DFT results

| formula | space group | case | theory | remark | energy difference ΔE with respect to the Pnnm phase [meV per atom] |
|---|---|---|---|---|---|
| indium(I) selenide (In2Se) | #164 | - | r2SCAN | doubtful: it includes the strain energy of another functional's geometry | -65.53 |
| 1T-palladium diselenide | - | starting from the octahedral 1T polytype | LDA | doubtful: it includes the strain energy of another functional's geometry | -59.97 |